With r2SCAN+rVV10, we obtain for a (102) slab of Ag₄BaTe₃ in P4/mmm, No. 123 (Ag-terminated, with AgTe beneath, from the bulk band edges) an electron affinity of 4.0 eV.

With HSE06, we obtain for a (110) slab of PbBaSi₂O₆ in Cmcm, No. 63 (Pb-terminated, with 2 O beneath, from the bulk band edges) an electron affinity of 1.3 eV.

Calculations on a (101̄) slab of double perovskite bismuth nickel manganese oxide in P2₁/c, No. 14 (terminated by a half layer of O, with a half layer of O, O, Bi₂NiMn, O, 2 O, 2 O and O beneath, from the bulk band edges) with HSE06 yield an electron affinity of 3.8 eV.

With HSE06, we obtain for a (101) slab of Sr₂BN₂Cl in Pnma, No. 62 (Sr-terminated, with N, Cl and B beneath, from the bulk band edges) an electron affinity of -0.2 eV.

Calculations on a (001) slab of Ga₂Ge₂O₇ in P2₁/c, No. 14 (terminated by a half layer of O, with O beneath, from the bulk band edges) with HSE06 yield an electron affinity of 5.3 eV.

Calculations on the (110) surface of SrGe2F6 in C2/m (ending in F over Ge, from the bulk band edges) with r2SCAN+rVV10 yield an electron affinity of 2.3 eV.

Calculations on the (100) surface of GeTe2 in I-42d (ending in half a plane of Te over Ge, from the bulk band edges) with HSE06 yield an electron affinity of 4.1 eV.

Calculations on a (105) slab of Al₂InAg₃Se₆ in I4̄, No. 82 (Ag-terminated, with Se and Ag beneath, from the bulk band edges) with r2SCAN+rVV10 yield an electron affinity of 4.6 eV.